Crystal  Space group  Functional  Absorption cross section per unit volume of a small sphere in water from 400 to 700 nm [μm²/μm³]  Absorption cross section per unit volume of a small sphere in water from 700 to 1350 nm [μm²/μm³]
Mg5HfIr6  Cmmm  DFT-r2SCAN  20  7.2
Ru2PdGa4  I4/mmm  DFT-r2SCAN  19  7.1
La2Cu4ZnSn  P-3m1  DFT-r2SCAN  21  6.4
Pd8P  I4/mmm  DFT-r2SCAN  16  3.0
BaAu4Sn  C2/m  DFT-r2SCAN  23  4.9
Ag2Ga5Al5  C2/m  DFT-r2SCAN  3.8  1.1
Np2Co2In  P4/mbm  DFT-r2SCAN  14  4.5
Pt6AgB3  Cm  DFT-r2SCAN  16  4.6
ZrCoP  P21/m  DFT-r2SCAN  12  3.4
LaRhGa2  Cmcm  DFT-r2SCAN  16  5.8
Zr10Sn3Sb3  P-62m  DFT-r2SCAN  16  5.2
Pt5AuZn4  P4/mmm  DFT-r2SCAN  20  5.2
Ca2Pt3Al9  Cmcm  DFT-r2SCAN  8.3  3.6
Mg2Al  P-62m  DFT-r2SCAN  5.5  2.0
Zn5Al  Cmmm  DFT-r2SCAN  7.3  0.28
Pt4Au2Si7  C2/m  DFT-r2SCAN  14  4.6
HfFe3B2  P6/mmm  DFT-r2SCAN  15  4.2
K2FeIrO6  Fm-3m  r2SCAN+U  24  9.2
BaSrPd2In4  Amm2  DFT-r2SCAN  19  6.6
YbAuCd  Pnma  DFT-r2SCAN  21  4.5
CaLa2N2  Immm  DFT-r2SCAN  12  15
Ni6RhIr  P-6m2  DFT-r2SCAN  11  3.0
Ba6Mg5Zn  Cmmm  DFT-r2SCAN  29  11
Pd2CuAgAu4  P4/mmm  DFT-r2SCAN  23  5.7